NaInSbH (P6<sub>3</sub>mc) / HSE06 hybrid DFT / calculated E<sub>g</sub>^dir 1.489 eV
Ba<sub>2</sub>SrCl<sub>6</sub> (P-62m) / r²SCAN+D3(BJ) / V/N 27 Å³ per atom
Ba<sub>2</sub>GaO<sub>3</sub>Br (P4/nmm), at a pressure of 6 GPa / HSE06 hybrid DFT / relative change in volume ΔV/V<sub>0</sub> -11.13 %
Fr<sub>2</sub>AsOF<sub>5</sub> (I4mm) / r2SCAN meta-GGA / m<sub>e</sub>* 0.66 mₑ
Sc<sub>4</sub>PdCo<sub>3</sub> (R-3m) / r2SCAN meta-GGA / ΔH<sub>f</sub> -0.4 eV per atom
Al<sub>7</sub>NP<sub>3</sub>As<sub>3</sub> (R3m) / r2SCAN meta-GGA / V/N 20 Å³ per atom
YLuO3 (Pnma), +1.5% biaxial strain in the (100) plane / DFT (PBEsol) / calculated E<sub>g</sub>^dir 4.043 eV
Ti4Ni (I4/m) / EAM (force field) / elastic constant C<sub>44</sub> 71.49 GPa / ν<sub>H</sub> 0.364 / polycrystalline P-wave velocity 5.568 km s⁻¹ / polycrystalline transverse sound velocity 2.574 km s⁻¹ / Debye temperature (elastic) 340.1 K
Al2In6P2Sb5As (Cm) / DFT (PBEsol) / ΔH<sub>f</sub> -0.1 eV per atom
Ba<sub>2</sub>SrY<sub>3</sub>Ag<sub>3</sub>Al<sub>3</sub> (Imm2) / DFT (PBEsol) / ΔH<sub>f</sub> -0.1 eV per atom
La<sub>5</sub>AgS<sub>8</sub> (I-4), (100) biaxial strain, ε = +1.6% / DFT (PBEsol) / m<sub>e</sub>* 0.72 mₑ
BaZn<sub>3</sub>Si (P4/nmm) / SevenNet-0 (machine-learned potential) (remark: doubtful: it relaxed to a cell whose proportions differ from the given one's by over 8%) / elastic constant C<sub>44</sub> 14.79 GPa / ν<sub>H</sub> 0.366 / polycrystalline P-wave velocity 3.188 km s⁻¹ / polycrystalline transverse sound velocity 1.464 km s⁻¹ / Debye temperature (elastic) 175.4 K